Simulation summary

- AuAg2In (P-3m1, trigonal), (10-10) surface plane, 13.1-Å-thick slab: HSEsol vacuum work function 4.31 eV
- YNi4As2 (P4_2/mnm, tetragonal), (001) surface plane, 3.7-Å-thick slab: HSE06 vacuum work function 4.42 eV
- MgNi2P2 (I4/mmm, tetragonal), (100) surface plane, 9.6-Å-thick slab: PBEsol vacuum work function 4.52 eV
- Sc2AgGa2 (C2/m, monoclinic), (010) surface plane, 8.5-Å-thick slab: PBEsol vacuum work function 4.03 eV
- IrNi (R-3m, rhombohedral), (10-10) surface plane, 4.6-Å-thick slab: r2SCAN+rVV10 vacuum work function 5.22 eV
- MgVCo2 (P4/mmm, tetragonal), (110) surface plane, 8.1-Å-thick slab: r²SCAN (remark: doubtful) vacuum work function 4.42 eV
- Fe2PdNi6, (001)-oriented film, approximately 7 Å thick, indexed in the ordered unit cell, with Pt on the outermost Ni sites: HSE06 (remark: doubtful: the cells may be in different spin or electronic states, so their differences needn't come from the stated change) vacuum work function 4.55 eV
- Sc2As (P4/nmm, tetragonal), (001) surface plane, 14.8-Å-thick slab: r²SCAN vacuum work function 2.51 eV
- FePt3Ni3 (R3m, rhombohedral), (11-20) surface plane, 4.0-Å-thick slab: r²SCAN vacuum work function 4.58 eV
- Y3Sc7 (C2/m), (010) surface, 4.7 Å film: HISS vacuum work function 2.54 eV
- La5SiTe4 (I4/m, tetragonal), (001) surface plane, 12.7-Å-thick slab: PBEsol vacuum work function 3.00 eV
- AgAuPdSn (P3m1, trigonal), (11-20) surface plane, 7.7-Å-thick slab: HSE06 vacuum work function 4.30 eV
- Y2Ag2Sn (P4/mbm), (100) surface, 7.6 Å film: r²SCAN vacuum work function 3.25 eV
- AuAg2S2 (I4/mmm, tetragonal), (101) surface plane, 3.6-Å-thick slab: r2SCAN+SOC vacuum work function 5.89 eV
- Ru2CuO6 (P42/mnm), (100) surface, 9.0 Å film: r²SCAN vacuum work function 6.28 eV
- Zr2VSe6, two-dimensional structure: HSE06 (remark: doubtful: the run may have ended in a false, metastable or unconverged electronic or spin state) vacuum work function 5.49 eV